First-principles data

According to r2SCAN+rVV10, a single adsorbed manganese atom on (111)-oriented gold strained 1.5% in biaxial tension has a dTS(ad–Au), shortest, lowest-barrier hop of 2.51 Å, an adatom height at the transition state of the easiest hop, relative to the clean surface's outermost atom of 1.79 Å, a Bader charge at the saddle point for the most favorable hop of 0.88 e and a magnitude of the adatom's Hirshfeld magnetic moment (spin only) at the easiest hop's transition state of 4.80 Bohr magnetons.